Simulation summary

| Crystal | System | Functional | Remark | Result |
|---|---|---|---|---|
| amorphous InZnO_x (In/Zn = 1/3) | O atom (neighbours Zn at 1.90 Å (which has 3 O), Zn at 2.01 Å (4 O), Zn at 2.02 Å (4 O), Zn at 2.04 Å (4 O); 2.41 Å from the defect) at an O vacancy (charge +2; the missing O was bonded to 4 Zn; nearest metals Zn at 1.9 Å, Zn at 2.1 Å, Zn at 2.4 Å, Zn at 2.9 Å and Zn at 2.9 Å), broadened by 1 eV, energy scale aligned to the experimental peak of ZnO | r2SCAN with a full core hole | such values missed their lab check; a learned potential made the glass | O K-edge XANES onset energy at σ = 0.25 Mb 531.96 eV; center of gravity of the O K-edge absorption from 528 to 548 eV 538.64 eV; O K-edge NEXAFS peak position (1st of 3) 534.7 eV; photon energy of O K-edge absorption peak 2 of 3 539.8 eV; hν at O K-edge XAS peak 3 of 3 542.6 eV |
| amorphous In-Ga oxide (In:Ga = 1:5) | O atom (neighbours Ga at 1.98 Å (which has 5 O), Ga at 1.99 Å (5 O), In at 2.08 Å (4 O)), defect-free, quenched sample 7, 1 eV broadening, energy scale calibrated to ZnO's measured peak | r2SCAN with a full core hole | such values missed their lab check; a learned potential made the glass | O K-edge XANES onset energy at σ = 0.25 Mb 530.98 eV; center of gravity of the O K-edge absorption from 528 to 548 eV 538.71 eV; O K-edge NEXAFS peak position (1st of 4) 534.4 eV; photon energy of O K-edge absorption peak 2 of 4 538.3 eV; hν at O K-edge XAS peak 3 of 4 540.9 eV; O K-edge NEXAFS peak position (4th of 4) 545.7 eV |
| amorphous InZnO_x (In/Zn = 1/2) | O atom (neighbours Zn at 1.98 Å (which has 4 O), Zn at 2.04 Å (4 O), Zn at 2.06 Å (4 O), In at 2.17 Å (6 O)), undefected host, quenched structure no. 7, broadening width 1 eV, energies corrected to reproduce the experimental peak in ZnO | LAK with a full core hole on r2SCAN geometries | such values missed their lab check; a learned potential made the glass | O K-edge XANES onset energy at σ = 0.25 Mb 531.83 eV; center of gravity of the O K-edge absorption from 528 to 548 eV 538.24 eV; O K-edge NEXAFS peak position (1st of 3) 533.4 eV; photon energy of O K-edge absorption peak 2 of 3 537.1 eV; hν at O K-edge XAS peak 3 of 3 544.3 eV |
| amorphous GaZnO_x (Ga/Zn = 2/1) | O atom (neighbours Ga at 1.90 Å (which has 4 O), Zn at 1.98 Å (4 O), Zn at 2.05 Å (4 O), Zn at 2.10 Å (4 O); 1.75 Å from the defect) at an O vacancy (charge +2; the missing O was bonded to 2 Ga and 2 Zn; nearest metals Ga at 1.8 Å, Zn at 2.3 Å, Zn at 2.6 Å, Ga at 2.6 Å and Zn at 3.0 Å), broadened by 1 eV, energy scale aligned to the experimental peak of ZnO | LAK with a full core hole on r2SCAN geometries | such values missed their lab check; a learned potential made the glass; includes a lasting rearrangement of the glass | O K-edge XANES onset energy at σ = 0.25 Mb 531.71 eV; center of gravity of the O K-edge absorption from 528 to 548 eV 538.43 eV; O K-edge NEXAFS peak position (1st of 3) 532.6 eV; photon energy of O K-edge absorption peak 2 of 3 537.5 eV; hν at O K-edge XAS peak 3 of 3 542.3 eV |
| amorphous InGaO_x (In/Ga = 1/1) | mean spectrum of 8 random O atoms, undefected host, quenched structure no. 6, broadening width 1 eV, energies corrected to reproduce the experimental peak in ZnO | r2SCAN with half a core hole | such values missed their lab check; a learned potential made the glass | O K-edge XANES onset energy at σ = 0.25 Mb 531.93 eV; center of gravity of the O K-edge absorption from 528 to 548 eV 538.76 eV; E_peak of the O K-edge absorption (single peak) 538.5 eV |
| low-density a-InGaZnO₄ (ρ = 5.53 g/cm³) | O atom (neighbours Ga at 1.86 Å (which has 4 O), In at 2.10 Å (4 O), In at 2.14 Å (5 O)), undefected host, quenched structure no. 6, broadening width 1 eV, energies corrected to reproduce the experimental peak in ZnO | r2SCAN with a full core hole | such values missed their lab check; a learned potential made the glass | O K-edge XANES onset energy at σ = 0.25 Mb 531.75 eV; center of gravity of the O K-edge absorption from 528 to 548 eV 538.24 eV; E_peak of the O K-edge absorption (single peak) 534.5 eV |
| amorphous InZnO_x (In/Zn = 1/1) | O atom (neighbours Zn at 1.97 Å (which has 4 O), In at 2.07 Å (6 O), Zn at 2.08 Å (4 O), In at 2.31 Å (6 O)), undefected host, quenched structure no. 5, broadening width 1 eV, energies corrected to reproduce the experimental peak in ZnO | LAK with a full core hole on r2SCAN geometries | such values missed their lab check; a learned potential made the glass | O K-edge XANES onset energy at σ = 0.25 Mb 531.64 eV; center of gravity of the O K-edge absorption from 528 to 548 eV 538.04 eV; O K-edge NEXAFS peak position (1st of 2) 534.4 eV; photon energy of O K-edge absorption peak 2 of 2 536.9 eV |
| amorphous GaZnO_x (Ga/Zn = 5/1) | O atom (neighbours Ga at 1.84 Å (which has 4 O), Ga at 1.89 Å (4 O), Ga at 1.92 Å (4 O); 2.33 Å from the defect) at an O vacancy (charge +2; the missing O was bonded to 3 Ga; nearest metals Ga at 1.9 Å, Ga at 2.2 Å, Ga at 2.3 Å, Ga at 3.0 Å and Ga at 3.5 Å), broadened by 1 eV, energy scale aligned to the experimental peak of ZnO | LAK with a full core hole on r2SCAN geometries | such values missed their lab check; a learned potential made the glass | O K-edge XANES onset energy at σ = 0.25 Mb 533.00 eV; center of gravity of the O K-edge absorption from 528 to 548 eV 538.81 eV; O K-edge NEXAFS peak position (1st of 2) 534.4 eV; photon energy of O K-edge absorption peak 2 of 2 537.5 eV |
| amorphous GaZnO_x (Ga/Zn = 1/1) | O atom (neighbours Ga at 1.79 Å (which has 4 O), Zn at 1.94 Å (5 O), Zn at 1.95 Å (4 O)), undefected host, quenched structure no. 2, broadening width 1 eV, energies corrected to reproduce the experimental peak in ZnO | LAK with a full core hole on r2SCAN geometries | such values missed their lab check; a learned potential made the glass | O K-edge XANES onset energy at σ = 0.25 Mb 532.04 eV; center of gravity of the O K-edge absorption from 528 to 548 eV 538.56 eV; O K-edge NEXAFS peak position (1st of 3) 535.6 eV; photon energy of O K-edge absorption peak 2 of 3 537.6 eV; hν at O K-edge XAS peak 3 of 3 543.8 eV |
| amorphous GaZnO_x (Ga/Zn = 1/2) | O atom (neighbours Ga at 1.95 Å (which has 4 O), Ga at 1.95 Å (4 O), Ga at 1.97 Å (3 O), Zn at 2.20 Å (4 O); 2.59 Å from the defect) at an O vacancy (charge 0; the missing O was bonded to 2 Ga and 2 Zn; nearest metals Ga at 1.6 Å, Ga at 1.7 Å, Zn at 2.6 Å, Zn at 2.8 Å and Zn at 3.3 Å), broadened by 1 eV, energy scale aligned to the experimental peak of ZnO | r2SCAN with a full core hole | such values missed their lab check; a learned potential made the glass; includes a lasting rearrangement of the glass | O K-edge XANES onset energy at σ = 0.25 Mb 533.33 eV; center of gravity of the O K-edge absorption from 528 to 548 eV 538.43 eV; E_peak of the O K-edge absorption (single peak) 535.6 eV |
| amorphous InZnO_x (In/Zn = 2/1) | O atom (neighbours Zn at 1.99 Å (which has 4 O), In at 2.10 Å (5 O), In at 2.15 Å (5 O)), undefected host, quenched structure no. 1, broadening width 1 eV, energies corrected to reproduce the experimental peak in ZnO | LAK with a full core hole on r2SCAN geometries | such values missed their lab check; a learned potential made the glass | O K-edge XANES onset energy at σ = 0.25 Mb 530.82 eV; center of gravity of the O K-edge absorption from 528 to 548 eV 538.19 eV; O K-edge NEXAFS peak position (1st of 4) 532.6 eV; photon energy of O K-edge absorption peak 2 of 4 535.9 eV; hν at O K-edge XAS peak 3 of 4 539.5 eV; O K-edge NEXAFS peak position (4th of 4) 546.4 eV |
| amorphous In-Ga-Zn oxide (In:Ga:Zn = 2:1:3) | O atom (neighbours Zn at 2.01 Å (which has 4 O), Zn at 2.09 Å (5 O), In at 2.16 Å (6 O), In at 2.30 Å (6 O)), defect-free, quenched sample 1, 1 eV broadening, energy scale calibrated to ZnO's measured peak | LAK with a full core hole on r2SCAN geometries | such values missed their lab check; a learned potential made the glass | O K-edge XANES onset energy at σ = 0.25 Mb 531.76 eV; center of gravity of the O K-edge absorption from 528 to 548 eV 537.87 eV; O K-edge NEXAFS peak position (1st of 2) 534.0 eV; photon energy of O K-edge absorption peak 2 of 2 537.5 eV |
| a-InGaZnO (In:Ga:Zn = 1:4:1) | O atom (neighbours Ga at 1.88 Å (which has 4 O), Ga at 1.93 Å (4 O), In at 2.31 Å (6 O); 2.22 Å from the defect) at an O vacancy (charge +2; the missing O was bonded to 1 Ga and 2 Zn; nearest metals Ga at 2.2 Å, Zn at 2.4 Å, Zn at 2.6 Å, Ga at 3.2 Å and Ga at 3.5 Å), broadened by 1 eV, energy scale aligned to the experimental peak of ZnO | LAK with a full core hole on r2SCAN geometries | such values missed their lab check; a learned potential made the glass; includes a lasting rearrangement of the glass | O K-edge XANES onset energy at σ = 0.25 Mb 531.49 eV; center of gravity of the O K-edge absorption from 528 to 548 eV 538.73 eV; O K-edge NEXAFS peak position (1st of 3) 532.7 eV; photon energy of O K-edge absorption peak 2 of 3 536.4 eV; hν at O K-edge XAS peak 3 of 3 541.3 eV |
| a-InGaZnO (In:Ga:Zn = 2:3:1) | O atom (neighbours Ga at 1.82 Å (which has 4 O), Ga at 1.91 Å (5 O), In at 2.17 Å (6 O)), undefected host, quenched structure no. 6, broadening width 1 eV, energies corrected to reproduce the experimental peak in ZnO | r2SCAN with half a core hole | such values missed their lab check; a learned potential made the glass | O K-edge XANES onset energy at σ = 0.25 Mb 532.60 eV; center of gravity of the O K-edge absorption from 528 to 548 eV 539.35 eV; O K-edge NEXAFS peak position (1st of 2) 533.9 eV; photon energy of O K-edge absorption peak 2 of 2 540.0 eV |
| amorphous Ga-Zn oxide (Ga:Zn = 1:5) | O atom (neighbours Zn at 1.93 Å (which has 4 O), Zn at 1.97 Å (4 O), Zn at 1.99 Å (4 O), Zn at 2.02 Å (5 O)), defect-free, quenched sample 7, rearranged to a lower form, 1 eV broadening, energy scale calibrated to ZnO's measured peak | r2SCAN with a full core hole | such values missed their lab check; a learned potential made the glass | O K-edge XANES onset energy at σ = 0.25 Mb 532.06 eV; center of gravity of the O K-edge absorption from 528 to 548 eV 538.66 eV; O K-edge NEXAFS peak position (1st of 4) 533.6 eV; photon energy of O K-edge absorption peak 2 of 4 535.9 eV; hν at O K-edge XAS peak 3 of 4 541.1 eV; O K-edge NEXAFS peak position (4th of 4) 544.9 eV |
| amorphous In-Ga-Zn oxide (In:Ga:Zn = 5:1:3) | O atom (neighbours Ga at 1.80 Å (which has 4 O), In at 2.18 Å (6 O), In at 2.19 Å (6 O)), defect-free, quenched sample 6, 1 eV broadening, energy scale calibrated to ZnO's measured peak | LAK with a full core hole on r2SCAN geometries | such values missed their lab check; a learned potential made the glass | O K-edge XANES onset energy at σ = 0.25 Mb 531.74 eV; center of gravity of the O K-edge absorption from 528 to 548 eV 538.00 eV; O K-edge NEXAFS peak position (1st of 3) 534.4 eV; photon energy of O K-edge absorption peak 2 of 3 537.7 eV; hν at O K-edge XAS peak 3 of 3 544.0 eV |
| amorphous In-Zn oxide (In:Zn = 1:5) | O atom (neighbours Zn at 1.98 Å (which has 4 O), Zn at 1.98 Å (4 O), In at 2.18 Å (6 O), In at 2.18 Å (6 O)), defect-free, quenched sample 3, 1 eV broadening, energy scale calibrated to ZnO's measured peak | r2SCAN with a full core hole | such values missed their lab check; a learned potential made the glass | O K-edge XANES onset energy at σ = 0.25 Mb 532.02 eV; center of gravity of the O K-edge absorption from 528 to 548 eV 538.57 eV; O K-edge NEXAFS peak position (1st of 3) 533.7 eV; photon energy of O K-edge absorption peak 2 of 3 537.3 eV; hν at O K-edge XAS peak 3 of 3 539.7 eV |
| amorphous In-Ga oxide (In:Ga = 1:2) | O atom (neighbours Ga at 1.82 Å (which has 4 O), Ga at 1.85 Å (4 O), In at 2.16 Å (6 O); 3.89 Å from the defect) at an O vacancy (charge +2; the missing O was bonded to 1 In and 2 Ga; nearest metals Ga at 2.1 Å, Ga at 2.2 Å, In at 2.9 Å, In at 3.3 Å and Ga at 3.4 Å), 1 eV broadening, energy scale calibrated to ZnO's measured peak | r2SCAN with half a core hole | such values missed their lab check; a learned potential made the glass | O K-edge XANES onset energy at σ = 0.25 Mb 532.70 eV; center of gravity of the O K-edge absorption from 528 to 548 eV 539.15 eV; O K-edge NEXAFS peak position (1st of 4) 534.5 eV; photon energy of O K-edge absorption peak 2 of 4 536.5 eV; hν at O K-edge XAS peak 3 of 4 539.0 eV; O K-edge NEXAFS peak position (4th of 4) 540.8 eV |
| a-InGaZnO (In:Ga:Zn = 3:1:1) | O atom (neighbours Zn at 1.88 Å (which has 4 O), Zn at 1.97 Å (4 O), In at 2.09 Å (5 O)), undefected host, quenched structure no. 6, broadening width 1 eV, energies corrected to reproduce the experimental peak in ZnO | r2SCAN with a full core hole | such values missed their lab check; a learned potential made the glass | O K-edge XANES onset energy at σ = 0.25 Mb 530.89 eV; center of gravity of the O K-edge absorption from 528 to 548 eV 538.34 eV; O K-edge NEXAFS peak position (1st of 3) 533.0 eV; photon energy of O K-edge absorption peak 2 of 3 536.9 eV; hν at O K-edge XAS peak 3 of 3 540.5 eV |
| amorphous Ga₂O₃ (a-Ga₂O₃) | O atom (neighbours Ga at 1.82 Å (which has 5 O), Ga at 1.90 Å (5 O), Ga at 1.95 Å (5 O)), undefected host, quenched structure no. 3, broadening width 1 eV, energies corrected to reproduce the experimental peak in ZnO | r2SCAN with a full core hole | such values missed their lab check; a learned potential made the glass | O K-edge XANES onset energy at σ = 0.25 Mb 532.31 eV; center of gravity of the O K-edge absorption from 528 to 548 eV 539.22 eV; O K-edge NEXAFS peak position (1st of 3) 534.5 eV; photon energy of O K-edge absorption peak 2 of 3 540.4 eV; hν at O K-edge XAS peak 3 of 3 544.6 eV |
| a-InGaZnO (In:Ga:Zn = 3:2:1) | O atom (neighbours Ga at 1.80 Å (which has 5 O), Zn at 2.03 Å (5 O), In at 2.11 Å (6 O)), undefected host, quenched structure no. 2, broadening width 1 eV, energies corrected to reproduce the experimental peak in ZnO | r2SCAN with a full core hole | such values missed their lab check; a learned potential made the glass | O K-edge XANES onset energy at σ = 0.25 Mb 531.94 eV; center of gravity of the O K-edge absorption from 528 to 548 eV 538.75 eV; O K-edge NEXAFS peak position (1st of 3) 534.2 eV; photon energy of O K-edge absorption peak 2 of 3 540.4 eV; hν at O K-edge XAS peak 3 of 3 543.3 eV |
| a-InGaZnO (In:Ga:Zn = 2:1:1) | O atom (of those within 4 Å) whose 1s level changes most at an O vacancy (charge +2) | r2SCAN with a full core hole | such values missed their lab check; a learned potential made the glass; some sites aren't minima in HSE06; some sites include a lasting rearrangement of the glass | mean of 34 site-resolved O K-edge NEXAFS onsets (threshold of 0.25 Mb, spectra broadened by 1 eV and calibrated to the experimental peak of ZnO) 531.74 eV; O K-edge onset (σ = 0.25 Mb, 1 eV broadening, calibrated to expt. ZnO peak, min. of 34 sites) 530.33 eV; maximum O K-edge absorption onset over 34 sites (cross-section threshold 0.25 Mb, 1 eV broadening, calibrated to the measured ZnO peak) 532.82 eV; 1σ scatter of the O K-edge XAS onset over 34 sites 0.48 eV; O K-edge XANES onset at 0.25 Mb (mean of the 4 sites with 2 In and 1 Ga nearest neighbours, broadened by 1 eV, energy scale aligned to the measured ZnO peak) 531.79 eV; site-averaged O K-edge XANES onset energy (4 sites with 2 In, 1 Ga, and 1 Zn nearest neighbors, 0.25 Mb cross-section criterion, 1 eV broadening, energy scale aligned with the measured ZnO peak) 531.98 eV |
| amorphous In-Ga-Zn oxide (In:Ga:Zn = 1:3:2) | O atom (neighbours Ga at 1.84 Å (which has 4 O), Ga at 1.87 Å (4 O), In at 2.15 Å (5 O)), defect-free, quenched sample 6, 1 eV broadening, energy scale calibrated to ZnO's measured peak | LAK with a full core hole on r2SCAN geometries | such values missed their lab check; a learned potential made the glass | O K-edge XANES onset energy at σ = 0.25 Mb 532.76 eV; center of gravity of the O K-edge absorption from 528 to 548 eV 538.57 eV; O K-edge NEXAFS peak position (1st of 2) 534.3 eV; photon energy of O K-edge absorption peak 2 of 2 536.7 eV |
| amorphous InZnO_x (In/Zn = 5/1) | O atom (of a hydroxyl; neighbours In at 2.18 Å (which has 6 O), In at 2.29 Å (6 O), In at 2.56 Å (6 O); H at 0.975 Å; 0.97 Å from the defect) at interstitial H (charge +1; as a hydroxyl; nearest metals Zn at 2.5 Å, In at 2.6 Å, In at 2.7 Å, In at 2.9 Å and In at 3.1 Å), broadened by 1 eV, energy scale aligned to the experimental peak of ZnO | r2SCAN with half a core hole | such values missed their lab check; a learned potential made the glass | O K-edge XANES onset energy at σ = 0.25 Mb 533.22 eV; center of gravity of the O K-edge absorption from 528 to 548 eV 539.81 eV; O K-edge NEXAFS peak position (1st of 3) 534.8 eV; photon energy of O K-edge absorption peak 2 of 3 538.9 eV; hν at O K-edge XAS peak 3 of 3 544.4 eV |